Compound & Space group & Functional & Permittivity at 633 nm (ε1) & Permittivity at 633 nm (ε2) \\
\hline
hexagonal AuBaP & P63/mmc, hexagonal & r2SCAN+rVV10 & 13 & 9.4 \\
rhombohedral RhCoLa6 & R-3, rhombohedral & r²SCAN & -6.0 & 19 \\
orthorhombic Sc4GeCBi & Cmcm, orthorhombic & r²SCAN & 9.7 & 15 \\
YPd2Ga2 & I4/mmm & r²SCAN & -9.4 & 7.9 \\
Ag3InSn2 & Cmcm & r²SCAN & -23 & 20 \\
hexagonal In2AuMg6 & P-62m, hexagonal & r²SCAN & -24 & 26 \\
orthorhombic Sc3NSe & Cmcm, orthorhombic & r²SCAN & -0.98 & 11 \\
rhombohedral Ti5P2Te4 & R-3m, rhombohedral & r2SCAN+rVV10 & 2.9 & 16 \\
tetragonal ZnCu2Pd & P4/mmm, tetragonal & r²SCAN & -14 & 18 \\
tetragonal SnAl2Rb2Si & P4mm, tetragonal & r²SCAN & 15 & 7.1 \\
Ru2GaB2 & I4/mmm & r²SCAN & 16 & 8.3 \\
hexagonal BiMg3 & P63/mmc, hexagonal & r²SCAN & -11 & 18 \\
tetragonal InCu4Pd15 & P4/mmm, tetragonal & r²SCAN & -12 & 18 \\
orthorhombic Ga2Ni8P & Immm, orthorhombic & r²SCAN & -6.4 & 16 \\
orthorhombic CuZr2Sc & Immm, orthorhombic & r²SCAN & -3.8 & 20 \\
La3ZnN & P4/mbm & r2SCAN+rVV10 & -5.1 & 17 \\
orthorhombic AlTi3O & Cmcm, orthorhombic & r²SCAN & 3.8 & 21 \\
Pd3S4 & Fd-3m & r²SCAN & -7.1 & 23 \\
rhombohedral BiY5Sb4 & R-3m, rhombohedral & r2SCAN+rVV10 & 8.5 & 12 \\
hexagonal Zn6CaBa2 & P6/mmm, hexagonal & r²SCAN & -11 & 8.2 \\
orthorhombic Sn3GaY4 & Pmm2, orthorhombic & r²SCAN & 8.4 & 13 \\
LaMg3Ga2 & Immm & r²SCAN & 0.73 & 30 \\
rhombohedral CuRhMgSr & R3m, rhombohedral & r²SCAN & -2.3 & 13 \\
tetragonal AlTa5Si2 & I4/mcm, tetragonal & r²SCAN & 2.9 & 21 \\